Simulation summary

Calculations on a shorted parallel-plate capacitor made of (0001)-oriented WZ Zn0.67Mg0.33O and (111)-oriented, tantalum-terminated TaC electrodes (8 cation planes, ordered alloy, rarer cation in zigzag chains, TaC (rock salt) strained to fit, one domain, plane index increasing along P from the interface it points away from) with r²SCAN+rVV10 (remark: not checked against measurements; an interface reacted) yield an average Bader charge of the cations in cation plane 1 of 1.00 e, an average Bader charge of the cations in cation plane 2 of 1.40 e, an average Bader charge of the cations in cation plane 3 of 1.41 e, an average Bader charge of the cations in cation plane 4 of 1.41 e, an average Bader charge of the cations in cation plane 5 of 1.41 e and an average Bader charge of the cations in cation plane 6 of 1.41 e.

With r²SCAN+rVV10, we obtain for a shorted parallel-plate capacitor made of (0001)-oriented WZ Al0.67Sc0.33N and (111)-oriented, titanium-terminated TiN electrodes (8 cation planes thick, ordered alloy with zigzag chains of the rarer cation, rock-salt TiN strained to fit the film, single domain, with Al in place of the metal of the electrode's first plane at its top interface, polarized toward the top interface, planes counted from the interface that the polarization points away from) (remark: not checked against measurements; the electrode is strained by up to 5.6%) an average Bader charge of the cations in cation plane 1 of 2.14 e, an average Bader charge of the cations in cation plane 2 of 2.23 e, an average Bader charge of the cations in cation plane 3 of 2.23 e, an average Bader charge of the cations in cation plane 4 of 2.23 e, an average Bader charge of the cations in cation plane 5 of 2.22 e and an average Bader charge of the cations in cation plane 6 of 2.22 e.